NiCl2 adsorbed on Al-terminated Ni2Al3(10-11) | RPBE//rev-vdW-DF2 (remark: the same calculation in rev-vdW-DF2 missed its lab check) | ΔE_ads (negative for stable adsorption) -4.56 eV | reaction energy of formation from solid nickel, gaseous HCl and gaseous H2 -3.60 eV
EtSH adsorbed on chlorinated α-Al2O3(0001), with 5.1 terminal Cl and 5.1 bridging OH per nm², molecular adsorbate, areal density 0.73 nm⁻² | r2SCAN+rVV10 (remark: not checked against measurements) | binding energy to the surface (negative if bound) -0.62 eV